First-principles data

When AlNa2H5 (P4/mmm) (+3.6% biaxial strain in the (110) plane, other dimensions held) is calculated with DFT-HSE06, the strong-absorption edge at α = 10 × 10⁴ cm⁻¹ is 5.577 eV, the power reflection coefficient at 589 nm is 6.501 %, the real refractive index (589 nm) is 1.684, the extinction coefficient k at 589 nm is 0.000, the real refractive index (193 nm) is 2.155 and the extinction coefficient k at 193 nm is 0.530. When ZnO (P3m1) (+1.2% uniaxial strain along [11-20]) is calculated with DD-RSH-CAM, the strong-absorption edge at α = 10 × 10⁴ cm⁻¹ is 3.419 eV, the power reflection coefficient at 589 nm is 9.733 %, the real refractive index (589 nm) is 1.907, the extinction coefficient k at 589 nm is 0.000, the real refractive index (193 nm) is 1.847 and the extinction coefficient k at 193 nm is 0.330. Experiment gives unstrained ZnO (hexagonal, P63mc) a refractive index of 2.004 (293 K). We ran DFT-HSE06 on GaAl6ScN8 (P3m1) (+1.2% uniaxial strain along [0001]) and found that its strong-absorption edge at α = 10 × 10⁴ cm⁻¹ is 5.035 eV, its power reflection coefficient at 589 nm is 12.94 %, its real refractive index (589 nm) is 2.123, its extinction coefficient k at 589 nm is 0.000, its real refractive index (193 nm) is 2.604 and its extinction coefficient k at 193 nm is 0.528. When ZnBa3Se4 (R-3c) (+0.8% uniaxial strain along [0001]) is calculated with DFT-HSE06, the strong-absorption edge at α = 10 × 10⁴ cm⁻¹ is 3.531 eV, the power reflection coefficient at 589 nm is 16.42 %, the real refractive index (589 nm) is 2.363, the extinction coefficient k at 589 nm is 0.000, the real refractive index (193 nm) is 2.385 and the extinction coefficient k at 193 nm is 1.855.